Calculated properties

| Compound | Space group | System | Functional | Theoretical bandgap energy [eV] | expt. |
|---|---|---|---|---|---|
| C12H11Cl3CoN6 | P-1 | under an applied pressure of 1 GPa | HSE06+D3(BJ) | 3.72 | - |
| coesite (SiO2) | - | - | GW (G0W0@r2SCAN) | 8.99 | SiO2 (α-quartz, P3121): band gap = 8.9 eV |